{"compound": "diamond-cubic Ge", "space_group": "Fd-3m", "system": "pair made of H in an interstitial position and O in an interstitial position, at the measured lattice, charge +1, C2 symmetry, atom: the defect's O, with 1 H and 2 Ge as neighbours", "method": "DFT-r2SCAN", "on-site force constant (stiffest axis, with all other atoms held) [eV/Å²]": 48.9, "on-site force constant (middle axis, with all other atoms held) [eV/Å²]": 25.9, "on-site force constant (softest axis, with all other atoms held) [eV/Å²]": 0.73}
{"compound": "InGaZnO4 in the amorphous state", "system": "O atom (bonded to 3 Ga; 2.83 Å from the defect) at an O vacancy holding one H (charge +1; as H on metal; the missing O was bonded to 2 Ga and 1 Zn; nearest metals Ga at 1.9 Å, Zn at 2.4 Å, Ga at 2.9 Å, Ga at 3.0 Å and In at 3.5 Å)", "method": "LAK on r²SCAN geometries", "remark": "such values missed their lab check; a learned potential made the glass", "quadrupole coupling C_Q of ¹⁷O [MHz]": 4.44}
{"compound": "diamond cubic Si", "space_group": "Fd-3m", "system": "Zr in an interstitial position, charge 0, spin 1, about C3v symmetry, nucleus: Zr with 10 Si at 2.48 to 2.83 Å, part of the defect and with the most spin", "method": "DFT-HSE06", "remark": "hardly checked against measurements for such a metal; the ground state is unsure; not fully relaxed; the orbital term is left out, and may be large; the isotropic part lacks core polarization", "axial ⁹¹Zr hyperfine coupling b (A∥ = a + 2b) [MHz]": 2.95}
{"compound": "a-InGaZnO (In:Ga:Zn = 5:1:6)", "system": "Ga atom (bonded to 4 O; 3.89 Å from the defect) at an O vacancy holding one H (charge +1; as H on metal; the missing O was bonded to 2 In and 2 Zn; nearest metals Zn at 2.0 Å, In at 2.2 Å, Zn at 2.2 Å, In at 2.3 Å and Ga at 3.7 Å)", "method": "DFT-r2SCAN", "remark": "such values missed their lab check; a learned potential made the glass", "quadrupole coupling C_Q of ⁷¹Ga [MHz]": 18.8, "field-gradient asymmetry η": 0.27}
{"compound": "Σ31 (7-32)[11-2] symmetric tilt grain boundary in bcc Nb", "method": "DFT-PBEsol", "remark": "not checked against measurements", "work of separation [J/m²]": 4.19}
{"compound": "beta-Si3N4", "system": "vanadium substitutional on Si, spin-polarized, total moment 2 μB at charge state -1 and 3 μB at charge state -2", "method": "HSE06 + one-dimensional multiphonon theory", "remark": "other routes probably dominate; such values missed their lab check badly, and real capture can be far faster", "direct multiphonon capture cross-section at 300 K (electron capture at charge -1) [cm²]": 7.5e-21, "direct multiphonon capture cross-section at 150 K (electron capture at charge -1) [cm²]": 1.2e-21, "direct multiphonon capture cross-section at 450 K (electron capture at charge -1) [cm²]": 1.6e-20, "direct multiphonon capture coefficient at 300 K (electron capture at charge -1) [cm³/s]": 1e-13, "activation energy of the capture cross-section near 300 K (electron capture at charge -1) [eV]": 0.06}
{"compound": "surface-fluorinated (-111)-oriented monoclinic HfO2 (fluorine areal density 18.3 nm⁻²)", "system": "surface Hf atom (bonded to 5 F, and to F of the adsorbate; 0.1 Å above the adsorbate-free surface's top heavy atom) beside reacted F2 (split into 2 × F (on Hf)), at a coverage of 0.76/nm²", "method": "HSE06 ΔSCF on r²SCAN+rVV10 geometries", "remark": "its lab check passed, but had no case like this; the surface is metastable, as it has a lower form; its calibration, in a metal, may not carry over; other products may be lower; less sure for a transition metal in a compound", "core-level Hf 4f7/2 binding energy (from the vacuum level of the adsorbate-free surface, calibrated to one measured line) [eV]": 26.09}
{"compound": "zinc blende AlP", "space_group": "F-43m", "system": "In substitutional on Al", "method": "DD-RSH-CAM", "distance from the In atom to its nearest neighbour, P (charge 0) [Å]": 2.52, "displacement of the In atom from the lattice site (charge 0) [Å]": 0.04}
{"compound": "the gas-phase reaction BH2(NH2) → BH(NH2) + H", "method": "PBE0-D3(BJ)", "remark": "not checked against measurements", "bond dissociation enthalpy at 298 K [kJ/mol]": 425.9, "reaction entropy at 298 K and 1 bar [J/(mol K)]": 122}
{"compound": "V_Si near the SiO2/Si(001) interface, model 3", "system": "4.8 Å into the Si from interface 2, at a site bonded to 4 Si", "method": "TASK", "remark": "one site in one model; shallow levels aren't counted; a nearby site is lower; a lower state of another sort isn't counted; the defect moves or rebonds away from this site", "stable charge with the Fermi level at the VBM of Si [e]": 0.00, "stable charge with the Fermi level at the CBM of Si [e]": -1}
{"compound": "amorphous gallium zinc oxide with an atomic Ga:Zn ratio of 1:2", "system": "O atom (bonded to 1 Ga and 2 Zn; 2.88 Å from the defect) at interstitial H (charge +1; as a hydroxyl; nearest metals Ga at 2.4 Å, Zn at 2.5 Å, Zn at 2.5 Å, Zn at 2.6 Å and Zn at 2.8 Å)", "method": "HSE06 on r²SCAN geometries", "remark": "such values missed their lab check; a learned potential made the glass; includes a lasting rearrangement of the glass", "quadrupole coupling C_Q of ¹⁷O [MHz]": 4.85}
{"compound": "strained In0.5Ga0.5P/GaAs(001) heterojunction with pseudomorphic In0.5Ga0.5P", "system": "at interface 1", "method": "DFT-HSE06", "remark": "the alloy is an ordered stand-in; not checked against measurements", "conduction band offset (CBM of In0.5Ga0.5P less that of GaAs) [eV]": 0.16}
{"compound": "aqueous cleavage of the Si-Si bond of SiH3-SiH3 (a cluster model of silicon) by acid hydrolysis with H3O⁺", "system": "3 additional explicit water molecules, 1 M etchant, direct pathway without adduct formation", "method": "PBE0-D3(BJ)/SMD//B3LYP-D4", "remark": "this method missed its lab check; the change with temperature is unreliable; probably too high, as the hydronium must stay beside the bond", "log10 of the Eyring rate per bond in s⁻¹ (80 °C, 1 mol/L of etchant)": -13.4, "log10 of the Eyring rate per bond in s⁻¹ (160 °C, 1 mol/L of etchant)": -10.1}
{"compound": "CCH2CH2C* + O* -> CCH2CHC* + OH* on Ir (111)", "method": "rev-vdW-DF2", "C-H distance in the transition state (breaking bond) [Å]": 1.39, "H-O distance in the transition state (forming bond) [Å]": 1.32, "magnitude of the transition state's imaginary frequency (rigid slab) [cm-1]": 1576, "net Bader charge on the adsorbate in the transition state [e]": -1.11, "zero-point correction to the forward barrier [eV]": -0.15}
{"compound": "amorphous In-Ga-Zn oxide (In:Ga:Zn = 4:1:1)", "system": "In atom (bonded to 5 O and 1 H; to 5 O without the defect; 2.02 Å from the defect) at interstitial H (charge -1; as H on metal; nearest metals In at 1.8 Å, In at 2.0 Å, In at 2.4 Å, In at 3.2 Å and In at 3.6 Å)", "method": "DFT-r2SCAN", "remark": "not checked against measurements; a learned potential made the glass; the structure isn't a minimum in HSE06; usually not the lowest form at this charge; includes a lasting rearrangement of the glass; without the cell's charged background, about 0.2 eV higher per unit of positive charge; with the core hole its sign may differ", "initial-state In 1s binding-energy shift (relative to its element's mean in the defect-free film) [eV]": 0.21, "initial-state In 1s binding-energy shift (relative to the same atom without the defect) [eV]": 0.14}
{"compound": "bare Ru(0001)", "system": "reaction HfCp2Me2 → Hf(C5H5)Me2* + C5H5* (HfCp2Me2 = bis(cyclopentadienyl)dimethylhafnium), 1.01 nm² cell, gas at 10 Pa", "method": "transition-state theory on optB88-vdW//r²SCAN+rVV10", "remark": "r2SCAN+rVV10 missed its lab check on sticking probabilities; a higher saddle may lie on the way", "log10 of the rate constant of the reaction from the adsorbed state in s⁻¹ (250 °C)": 12.7, "log10 of the reverse rate constant in s⁻¹ (250 °C)": -3.0, "log10 of the reaction probability per collision (250 °C)": 0.0}
{"compound": "SiO2 (amorphous, OH surface density 4.1/nm²)", "system": "etch step (*O)SiF3 + CH2F2(g) → *OCH2F + SiF4(g) (CH2F2 breaking the last Si-O back bond; once the site has reacted with 2 HF), Si site with initial Si-F bond lengths of 1.56, 1.57 and 1.57 Å and Si-O of 1.60 Å, cleavage of the 1.60 Å bond, 1.45 nm² surface cell", "method": "rev-vdW-DF2//r²SCAN+rVV10", "remark": "not checked against measurements; a better way to the gas may need less; one patch of a glass that a learned potential made; one site of one small amorphous model; the surface is metastable, as it has a lower form", "desorption energy of the gaseous product [eV]": 0.28}
{"compound": "SH⁻ + ZrH3 fragmentation channel in DEA to gaseous ZrH3(SH)", "method": "CCSD(T)//ωB97X-D3(BJ)", "remark": "not checked against measurements", "thermochemical threshold energy at 0 K [eV]": 1.81}
{"compound": "MoH2Cp2 adsorbed on Si-terminated Mo3Si(110)", "method": "r²SCAN+rVV10//rev-vdW-DF2", "remark": "the same calculation in rev-vdW-DF2 missed its lab check on binding energies", "harmonic free energy of adsorption at 10 Pa (200 °C) [eV]": -0.14, "harmonic free energy of adsorption at 10 Pa (300 °C) [eV]": 0.15, "harmonic free energy of adsorption at 10 Pa (400 °C) [eV]": 0.43}
{"compound": "elementary step CHC* + * → C2* + H* on RuAl(100) with Al termination", "method": "rev-vdW-DF2", "remark": "not checked against measurements", "reaction energy (each species adsorbed separately) [eV]": 0.29}
{"compound": "I2 stacking fault on (0001) in a random wurtzite Al0.833Sc0.167N alloy", "system": "unsegregated", "method": "PBEsol on r²SCAN geometries", "remark": "the same calculation in r2SCAN missed its lab check", "fault energy [mJ/m²]": 321}
{"compound": "the aqueous equilibrium [Fe(H2O)6]³⁺ + CH5N ⇌ [Fe(CH5N)(H2O)5]³⁺ + H2O", "system": "ligand, in any protonation state: methylamine", "method": "LC-ωPBE-D3(BJ)/SMD//B3LYP-D4 with no outer waters", "remark": "the same calculation in ωB97M-V/SMD missed its lab check; the method's mean absolute error on like measurements is 8.8 log units", "log10 of the binding constant at 25 °C": 8.0}
{"compound": "(021) twin boundary of MnP-structured NiSi", "method": "DFT-r2SCAN", "radius of the largest interstitial hole, to the nearest nucleus [Å]": 2.06}
{"compound": "AlMe2Cl adsorbed on hydroxylated tetragonal SrTiO3(001), SrO-ended, with 3.3 OH that bridge two Sr and 3.3 lattice OH per nm²", "system": "0.83 intact molecules per nm²", "method": "ωB97M-V//r²SCAN+rVV10", "remark": "not checked against measurements; partly dissociated, with a bond stretched by over 18%; the real surface's reconstruction is left out; counts from the monomer, though the vapour can be largely dimers; the surface is metastable, as it has a lower form", "adsorption energy (negative if bound) [eV]": -3.22}
{"compound": "As2Se3", "space_group": "C2/m", "system": "Sb substitutional on As, 4i lattice site bonded to 3 Se, mean bond length 2.47 Å, formation energies referenced to the elements in their standard phases", "method": "DFT-HSE06", "remark": "not checked against measurements", "formation energy with Fermi level in mid gap [eV]": -0.40, "most stable charge with Fermi level in mid gap [e]": 0.00, "formation energy with Fermi level at valence band top (charge 0) [eV]": -0.40}
{"compound": "cubic In2O3", "system": "Rh substitutional on In, 8a site, CN = 6 (O), d_avg = 2.18 Å", "method": "DD-RSH-CAM", "remark": "the carriers may be the host's own; a charge may not be stable; a further charge may be stable", "highest stable charge [e]": 4}
{"compound": "MoF6 adsorbed on bare rutile TiO2(110)", "system": "coverage 0.87 per nm², intact", "method": "r²SCAN+rVV10", "remark": "the gap nearly closes, so it's sensitive to the cell and method; at best metastable, as a reacted form is lower in r2SCAN+rVV10", "net Bader charge on the adsorbate [e]": -0.04, "vacuum level shift on adsorption [eV]": -0.65}
{"compound": "vacant O site near the interface of SiO2 on the (001) surface of Si0.5Ge0.5 strained to Si", "system": "z = 3.0 Å into a-SiO2 (z = 0 at interface 2), bonding neighbors: 2 Si", "method": "DFT-HSE06", "remark": "one site in one model; shallow levels aren't counted", "stable charge across the gap of Si0.5Ge0.5 [e]": 0.00}
{"compound": "gaseous C4H3N2 (SMILES [c]1ccnnc1)", "method": "ωB97M-V//ωB97X-D3(BJ)", "remark": "not checked against measurements", "adiabatic electron affinity [eV]": 1.92}
{"compound": "clean Si(001)-2×1", "system": "reaction Ge2H6(g) → Ge2H5* + H* (dissociative adsorption; Ge2H5 goes to the Ge atom and H to the Si atom) at neighbouring atoms of two dimers in one row (bare Si and bare Ge), 2.36 nm² cell", "method": "r²SCAN+rVV10", "remark": "not checked against measurements", "adsorption energy before reaction (negative if bound) [eV]": -0.70, "reaction energy (from the separated reactants to the product) [eV]": -2.14}
{"compound": "gas-phase reaction Al(CH3CH(CH2)CH3)2(CH3O) → Al(CH3CH(CH2)CH3)(CH3O)(CH3) + CH3CHCH2", "method": "PBE0-D3(BJ)", "remark": "the same calculation in ωB97M-V missed its lab check on main-group barriers", "activation enthalpy at 298 K (one step) [kJ/mol]": 153.7, "activation entropy at 298 K and 1 bar (one step) [J/(mol K)]": -8}
{"compound": "hydroxylated α-Al2O3(0001) termination with 15.3 μ-OH/nm²", "system": "Ga atom (in C2H6Ga; bonded to 2 C, and to 2 O of the surface) of the adsorbed product of the step O-H* + GaMe3 → O-GaMe2* + CH4, at a coverage of 0.73/nm²", "method": "r²SCAN ΔSCF on r²SCAN+rVV10 geometries", "remark": "not checked against measurements; the product may have lower forms", "core-level Ga 2p3/2 binding-energy shift (relative to Ga bonded to 3 C in gaseous GaMe3) [eV]": -1.83, "initial-state part of the Ga 2p3/2 shift (relative to Ga bonded to 3 C in gaseous GaMe3) [eV]": -1.01, "final-state (screening) part of the Ga 2p3/2 shift (relative to Ga bonded to 3 C in gaseous GaMe3) [eV]": -0.82}